First-principles data

Within r²SCAN+rVV10, polar orthorhombic (Pca21) ZrO2 ((101) film at +2% biaxial strain, lowest unconstrained path found for polarization reversal in 32 formula units) is found to have a cell volume per cation at the saddle point of 34.45 Å^3 and a calculated VBM–CBM gap (at the transition state) of 4.54 eV.
An O atom (bonded to 3 Ga at 1.82 to 1.92 Å) in a-InGaO (In:Ga = 1:2) (quenched structure 5, no defects) was studied in r2SCAN (remark: such values missed their lab check; a learned potential made the glass), where its ¹⁷O quadrupolar coupling constant C_Q equals 5.07 MHz and its EFG asymmetry parameter η equals 0.43.
an In vacancy close to the interface between Al2O3 and the In-terminated InP(001) surface (1.2 Å from interface 1 toward the InP bulk, top cation-terminated (001) InP/Al2O3 boundary, bonds to 2 O + 2 P) was studied in HSE06 (remark: one site in one model; includes a wider rearrangement of the stack; not converged with the cell's size; this method missed its lab check), where its ε(+1/-1) − E_VBM, InP equals 1.17 eV, its EC − Et (+1/-1, InP) equals 0.15 eV, its ε(+1/-1) − E_VBM, a-Al2O3 equals 2.90 eV and its EC − Et (+1/-1, a-Al2O3) equals 2.54 eV.
An O atom (bonded to H and C, and to Y of the surface) of intact adsorbed HCOOH on clean bixbyite Y2O3(111) surface (coverage 0.52 × 10¹⁴ cm⁻²) was studied in HSE06 ΔSCF on r²SCAN+rVV10 geometries (remark: its lab check passed, but had no case like this; at best metastable, as a reacted form is lower), where its EB(O 1s) (adsorbate-free surface E_vac = 0, calibrated to one experimental line) equals 537.44 eV and its XPS chemical shift of O 1s from the substrate component equals 3.69 eV.
A phosphorus atom occupying a zinc lattice site in ordered Mg0.5Zn0.5Se in P-4m2, no. 115 (ordered alloy) was studied in HSE06 (remark: a charge may not be stable; the host's gap may be too narrow), where its (3+/2+) level relative to the valence band maximum equals 0.45 eV, its (3+/2+) level's depth below the conduction band minimum equals 2.49 eV, its (2+/+) level relative to the valence band maximum equals 0.61 eV, its (2+/+) level's depth below the conduction band minimum equals 2.33 eV, its (−/2−) level relative to the valence band maximum equals 2.80 eV and its (−/2−) level's depth below the conduction band minimum equals 0.14 eV.
The band of the wag of NH2 bonded to Hf and Si (mixed with the skeletal bend at Si bonded to four N; the lower in wavenumber of 2 such; one mode per cell) at the reacting site after the step N-HfCl(NH2)2* + NH3 → N-Hf(NH2)3* + HCl (earlier: HfCl4 binds at N-H and loses Cl as HCl, then NH3 replaces the grafted group's Cl with NH2, releasing HCl (twice)) on β-Si3N4(0001) surface terminated with 6.0 NH2 and 6.0 NH per nm² (simulation cell of 1.5 nm²) was studied in rev-vdW-DF2 (remark: such values missed their lab check in r2SCAN+rVV10; the product may have lower forms; less sure, as it couples to atoms that were held), where its band position (harmonic approximation) equals 754 cm^-1.
Within r²SCAN+rVV10, the reaction Ga(C2H5)3(g) + H* → Ga(C2H5)2* + C2H6(g) (exchange with a surface group; the molecule's C atom bonds to the surface group's H atom, and the rest of the molecule stays on the surface) at a surface N adatom on H-covered AlN(0001)-2×2 with N adatoms (1.00 nm² cell) (remark: the saddle covers only a later part of the step) is found to have a ZPE(TS) − ZPE(initial state of the path) of -0.11 eV and a ZPE contribution to the saddle-point energy relative to the separated reactants of -0.08 eV.
Within ωB97X-D3(BJ), the transition state of the gas-phase oxidative addition Rh(CH2CHCH2)(CO) + SiH2Cl2 → Rh(CH2CHCH2)(SiH2Cl)Cl(CO) (singlet path) is found to have a length of the breaking Si–Cl bond of 2.19 Å, a Si–Cl Mayer BO (bond being broken) of 0.82, a length of the forming Rh–Si bond of 2.38 Å, a Mayer bond order of the developing rhodium–silicon bond of 0.60, a length of the forming Rh–Cl bond of 2.41 Å and a Mayer bond order of the developing rhodium–chlorine bond of 0.47.